amorphous gallium-zinc oxide (1:2 Ga:Zn), Zn atom (bonded to 3 O and 1 H; to 4 O without the defect; 1.76 Å from the defect) at an O vacancy holding two H (charge 0; as two H on metals; the missing O was bonded to 1 Ga and 3 Zn; nearest metals Zn at 2.0 Å, Ga at 2.2 Å, Zn at 2.3 Å, Zn at 2.3 Å and Ga at 3.3 Å) by r2SCAN meta-GGA (remark: such values missed their lab check; a learned potential made the glass; the sign means little, as η is near 1) => quadrupole coupling C_Q of ⁶⁷Zn -30.8 MHz, field-gradient asymmetry η 0.90
OH-terminated α-cristobalite SiO2(101) with 4.9 single Si-OH groups per nm², band of the symmetric Ga-O stretch of OH bonded to Ga (mixed with the Ga-O stretch of O bonded to Ga and Si; one mode per cell) at the reacting site before the step Ga-O-H* + HfCl4 → Ga-O-HfCl3* + HCl (earlier: GaMe3 binds at O-H and loses Me as CH4, then H2O replaces the grafted group's Me with OH, releasing CH4 (twice)), simulation cell of 1.6 nm² by r2SCAN+rVV10 => mean length of the stretching bonds 1.813 Å, Cartesian force constant between the bond's two atoms (along the bond) 17.6 eV/Å²
Co(CO)3(NO)* → Co(CO)3* + NO* on Co/Si-terminated CoSi2(110) by r2SCAN+rVV10//rev-vdW-DF2 (remark: the same calculation in rev-vdW-DF2 missed its lab check; the saddle has no imaginary mode on a rigid slab; it probably has a faster way to split) => energy of the transition state relative to the gas-phase reactant -2.74 eV
MgZn3Se4 in P-43m, As on Zn's site, an ordered alloy by r2SCAN meta-GGA => distance from the As atom to its nearest neighbour, Zn (charge -1) 2.50 Å, displacement of the As atom from the lattice site (charge -1) 0.86 Å
amorphous indium-gallium oxide (1:2 In:Ga), O atom (bonded to 2 In and 1 Ga; 3.88 Å from the defect) at interstitial H (charge -1; as H on metal; nearest metals In at 1.8 Å, Ga at 1.9 Å, Ga at 2.6 Å, In at 2.7 Å and Ga at 3.2 Å) by LAK on r2SCAN geometries (remark: such values missed their lab check; a learned potential made the glass; usually not the lowest form at this charge) => quadrupole coupling C_Q of ¹⁷O 5.87 MHz
oxygen vacancy near the SiO2/Ge(001) interface, 0.5 Å into the amorphous SiO2 from interface 1, total charge 0, reaction: Si-Ge + H2O → Si-OH + H-Ge by HISS (remark: one path at one site in one model; may include a change elsewhere in the stack; not checked against measurements) => reaction energy (final less initial state) -0.57 eV
near-interfacial O_i defect in the a-Al2O3/single-layer MoS2 heterostructure, 2.1 Å into amorphous Al2O3 from interface 1, bonded to 1 Al + 1 O at charge +2 and to 2 Al + 1 H at charge -2 by r2SCAN+rVV10 (remark: one site in one model; a metastable level in HSE06; the glass itself may hold the carrier; includes a wider rearrangement of the stack; not converged with the cell's size; an unsure charge correction; its depth differs with its charge; the same calculation in HSE06 missed its lab check) => transition level above valence band of monolayer MoS2 (+2/+1) 0.69 eV
reaction Rh(cod)(Cp)* → Rh(cyclo[CH2CH2CHCHCH2CHCHCH])(Cp)* + H* on Rh(211) precovered with 7.9 NH per nm², 1.78 nm² cell, cod: 1,5-cyclooctadiene by optB88-vdW//rev-vdW-DF2 (remark: the same calculation in rev-vdW-DF2 missed its lab check on clean surfaces' barriers; any barrier to entering the layer is left out) => energy of the transition state relative to the gas-phase reactant 0.08 eV
AlN (P63mc) with Sn on 2.78% of the Al sites (1.3×10²¹ cm⁻³), periodic array of neutral dopants, at the undoped r2SCAN lattice, no spin-orbit coupling by r2SCAN meta-GGA (remark: not checked against measurements) => shift of the valence band edge on doping (aligned at the host's cores) -0.012 eV, spectral weight kept by the valence band edge 92 %, share of the valence band edge on Sn 1.2 %, spin splitting of the valence band edge (minority minus majority) 0.042 eV
α-quartz GeO2 in P3121, no. 152, N–N defect pair (N_{O}–N_{O}), charge +1, spin 1/2, about C1 symmetry, nucleus: O with 2 Ge at 1.73 to 1.75 Å, 2.72 Å from the atom with the most spin by HSE06 hybrid DFT => net p spin on the atom (in its PAW sphere) 0.008 electrons
HfO2(-111) (monoclinic, hydroxylated, 2.3 terminal OH nm⁻² + 2.3 bridging OH nm⁻²), Si atom (bonded to 3 I, and to O of the surface) of intact adsorbed SiI4, 0.76 nm⁻² coverage by r2SCAN ΔSCF on r2SCAN+rVV10 geometries (remark: not checked against measurements; partly dissociated, with a bond stretched by over 18%; at best metastable, as a reacted form is lower) => core-level Si 2p3/2 binding-energy shift (relative to Si bonded to 4 I in gaseous SiI4) -1.00 eV, initial-state part of the Si 2p3/2 shift (relative to Si bonded to 4 I in gaseous SiI4) -0.10 eV, final-state (screening) part of the Si 2p3/2 shift (relative to Si bonded to 4 I in gaseous SiI4) -0.90 eV
polar orthorhombic (Pca21) ZrO2, (011) film at +2% biaxial strain, lowest unconstrained path found for polarization reversal in 32 formula units by r2SCAN+rVV10 => volume per cation site (at the transition state) 34.44 Å³, computed band gap (at the transition state) 4.3 eV